First-principles data

MnPtF6 in R-3, +2% uniaxial strain along [11-20] by r²SCAN -> magnetic moment 0.00 μ_B/atom
Ru2Si3 in I4/mmm by GGA-PBEsol -> magnetic moment 0.12 μ_B/atom
LaCo2SiAs in I4mm by HSE (remark: doubtful: the cell isn't fully relaxed) -> magnetic moment 0.61 μ_B/atom
BaMn2Sb2 in I4/mmm, ε_[100] = +1%, uniaxial by LDA (remark: not the ground state) -> magnetic moment 1.32 μ_B/atom
CoAu2In2 in P3m1 by WC -> magnetic moment 0.21 μ_B/atom
BaMnZnF6 in P312 by r²SCAN -> magnetic moment 0.56 μ_B/atom
CsErS2 in R-3m, -1.2% biaxial strain in the (0001) plane by GGA-PBEsol -> magnetic moment 0.75 μ_B/atom
B1 CrC by revTPSS -> magnetic moment 0.83 μ_B/atom
NiSiO3 in R-3 by r²SCAN -> magnetic moment 0.40 μ_B/atom
ScFeO3 in Amm2 by HSEsol (remark: not the ground state) -> magnetic moment 1.00 μ_B/atom
CrF4 in P21/c by HSE -> magnetic moment 0.40 μ_B/atom
Sr2Mn2OSe2F2 in I4/mmm, at a pressure of 12 GPa by HSE12s -> magnetic moment 1.11 μ_B/atom
TiHf4 in R-3m by GGA-PBEsol (remark: doubtful) -> magnetic moment 0.29 μ_B/atom
Mn2Ge in P63/mmc, (0001) biaxial strain, ε = +0.5% by HSE -> magnetic moment 2.78 μ_B/atom
EuMn2P2 in P-3m1 by LDA+U -> magnetic moment 2.03 μ_B/atom
CoCuAl2 in P4/mmm, using the TiCuAl2 cell parameters by SCAN -> magnetic moment 0.32 μ_B/atom